Q: What does HSE give for In on Si's site next to interstitial Cr in diamond cubic Si (Fd-3m) (charge +1, spin 2, about Cs symmetry, nucleus: Si with 4 Si at 2.33 to 2.41 Å and 1 Cr at 2.56 Å, 2.56 Å from the atom with the most spin) (remark: the isotropic part lacks core polarization)?
A: The isotropic ²⁹Si hyperfine coupling a is 8.31 MHz and the axial ²⁹Si hyperfine coupling b (A∥ = a + 2b) is 0.68 MHz.

Task: estimate the PBEsol on HSE06 geometries result for vanadium on the Si site next to a F interstitial in 4H-silicon carbide (4H polytype, charge -1, spin 1/2, on the hexagonal site of Si, about Cs symmetry, nucleus: Si with 1 F at 1.88 Å and 4 C at 1.91 to 1.94 Å, 3.08 Å from the atom with the most spin, mean of 2 alike) (remark: a mean over unlike nuclei or directions; the isotropic part lacks core polarization).
Answer: isotropic ²⁹Si hyperfine coupling a -35.6 MHz and axial ²⁹Si hyperfine coupling b (A∥ = a + 2b) -1.94 MHz